Simulation summary

formula & space group & system & method & remark & defect formation enthalpy ΔH$_f$ [eV] \\
\hline
NaMnO2 & P2/c & neutral Mn vacancy, 32-atom cell, from the pure elements & PBE & - & 3.75 \\
Rb2Ca2AsSb & P4mm & neutral As-on-Sb antisite, under +1.5% of biaxial strain in the (001) plane, 24-atom cell, from the pure elements & PBEsol & - & -0.12 \\
La$_2$Sb & #139 & neutral $\mathrm{H_{i}}$ center, 30-atom host supercell, Sb-rich regime & RPBE & doubtful: it includes the strain energy of another functional's geometry & -0.63 \\
ordered Cd$_{0.5}$Hg$_{0.5}$S$_{0.5}$Se$_{0.5}$ & #160 & neutral $\mathrm{Cd_{i}}$ center, 28-atom supercell, referenced to the pure elements & PBEsol & - & 1.43 \\